Task: estimate the r2SCAN result for ScHf3Pt2 (#26).
Answer: plasma frequency 2.61 eV, rms Fermi velocity 3.32 ×10⁵ m/s, resistivity times mean free path 26.3 ×10⁻¹⁶ Ω m², lowest plasma frequency 2.08 eV, highest plasma frequency 3.32 eV and resistivity times mean free path along best axis 15.8 ×10⁻¹⁶ Ω m²

Q: What does r2SCAN give for Ba3In4Sn7 (#12)?
A: The plasma frequency is 3.39 eV, the rms Fermi velocity is 6.30 ×10⁵ m/s, the resistivity times mean free path is 29.4 ×10⁻¹⁶ Ω m², the lowest plasma frequency is 1.98 eV, the highest plasma frequency is 4.04 eV and the resistivity times mean free path along best axis is 22.8 ×10⁻¹⁶ Ω m².

Task: estimate the r2SCAN result for Sr3Ru2Sn7 (#65).
Answer: plasma frequency 3.15 eV, rms Fermi velocity 4.12 ×10⁵ m/s, resistivity times mean free path 21.7 ×10⁻¹⁶ Ω m², lowest plasma frequency 2.12 eV, highest plasma frequency 3.57 eV and resistivity times mean free path along best axis 17.1 ×10⁻¹⁶ Ω m²

Q: What does r2SCAN give for Mo2AlSi3 (#1)?
A: The plasma frequency is 2.39 eV, the rms Fermi velocity is 3.11 ×10⁵ m/s, the resistivity times mean free path is 29.6 ×10⁻¹⁶ Ω m², the lowest plasma frequency is 1.94 eV, the highest plasma frequency is 3.06 eV and the resistivity times mean free path along best axis is 18.6 ×10⁻¹⁶ Ω m².

Task: estimate the r2SCAN result for Ti3Rh4In (#51).
Answer: plasma frequency 2.83 eV, rms Fermi velocity 2.39 ×10⁵ m/s, resistivity times mean free path 15.7 ×10⁻¹⁶ Ω m², lowest plasma frequency 1.72 eV, highest plasma frequency 3.35 eV and resistivity times mean free path along best axis 11.3 ×10⁻¹⁶ Ω m²

Q: What does r2SCAN give for Y2TaC2 (#15)?
A: The plasma frequency is 2.39 eV, the rms Fermi velocity is 3.13 ×10⁵ m/s, the resistivity times mean free path is 28.5 ×10⁻¹⁶ Ω m², the lowest plasma frequency is 2.14 eV, the highest plasma frequency is 2.67 eV and the resistivity times mean free path along best axis is 23.6 ×10⁻¹⁶ Ω m².

Task: estimate the r2SCAN result for PtAgBi (#216).
Answer: plasma frequency 6.14 eV, rms Fermi velocity 9.08 ×10⁵ m/s and resistivity times mean free path 11.9 ×10⁻¹⁶ Ω m²

Task: estimate the r2SCAN result for Sc4Pt2Ag3 (#164).
Answer: plasma frequency 3.31 eV, rms Fermi velocity 3.52 ×10⁵ m/s, resistivity times mean free path 17.7 ×10⁻¹⁶ Ω m², lowest plasma frequency 2.50 eV, highest plasma frequency 3.65 eV and resistivity times mean free path along best axis 14.7 ×10⁻¹⁶ Ω m²

Q: What does r2SCAN give for SrMgPdGe2 (#119)?
A: The plasma frequency is 4.36 eV, the rms Fermi velocity is 7.11 ×10⁵ m/s, the resistivity times mean free path is 19.1 ×10⁻¹⁶ Ω m², the lowest plasma frequency is 4.17 eV, the highest plasma frequency is 4.46 eV and the resistivity times mean free path along best axis is 18.7 ×10⁻¹⁶ Ω m².

Q: What does r2SCAN+rVV10 give for Rb2TlNpSe4 (P2/m)?
A: The plasma frequency is 1.45 eV, the rms Fermi velocity is 3.22 ×10⁵ m/s, the resistivity times mean free path is 77.3 ×10⁻¹⁶ Ω m², the lowest plasma frequency is 0.45 eV, the highest plasma frequency is 1.93 eV and the resistivity times mean free path along best axis is 43.8 ×10⁻¹⁶ Ω m².

Q: What does r2SCAN give for Mg8Ir2In (#12)?
A: The plasma frequency is 4.25 eV, the rms Fermi velocity is 6.91 ×10⁵ m/s, the resistivity times mean free path is 19.7 ×10⁻¹⁶ Ω m², the lowest plasma frequency is 3.67 eV, the highest plasma frequency is 4.62 eV and the resistivity times mean free path along best axis is 17.2 ×10⁻¹⁶ Ω m².

Q: What does r2SCAN give for MgCo2Sn2 (#59)?
A: The plasma frequency is 2.04 eV, the rms Fermi velocity is 2.17 ×10⁵ m/s, the resistivity times mean free path is 28.5 ×10⁻¹⁶ Ω m², the lowest plasma frequency is 1.92 eV, the highest plasma frequency is 2.19 eV and the resistivity times mean free path along best axis is 25.3 ×10⁻¹⁶ Ω m².

Task: estimate the r2SCAN result for Ca2NbIr4Ge3 (#115).
Answer: plasma frequency 2.69 eV, rms Fermi velocity 2.64 ×10⁵ m/s, resistivity times mean free path 21.8 ×10⁻¹⁶ Ω m², lowest plasma frequency 1.40 eV, highest plasma frequency 3.14 eV and resistivity times mean free path along best axis 16.0 ×10⁻¹⁶ Ω m²

Task: estimate the r2SCAN+rVV10 result for Ra3GaN3 (P63/m).
Answer: plasma frequency 0.34 eV, rms Fermi velocity 2.54 ×10⁵ m/s, lowest plasma frequency 0.27 eV and highest plasma frequency 0.37 eV

Task: estimate the r2SCAN result for Cu6AuGe2 (#189).
Answer: plasma frequency 5.78 eV, rms Fermi velocity 7.94 ×10⁵ m/s, resistivity times mean free path 12.4 ×10⁻¹⁶ Ω m², lowest plasma frequency 5.63 eV, highest plasma frequency 6.07 eV and resistivity times mean free path along best axis 10.5 ×10⁻¹⁶ Ω m²

Q: What does r2SCAN+rVV10 give for Y4AuBiSe2 (#10)?
A: The plasma frequency is 2.72 eV, the rms Fermi velocity is 3.90 ×10⁵ m/s, the resistivity times mean free path is 27.3 ×10⁻¹⁶ Ω m², the lowest plasma frequency is 2.31 eV, the highest plasma frequency is 3.02 eV and the resistivity times mean free path along best axis is 22.6 ×10⁻¹⁶ Ω m².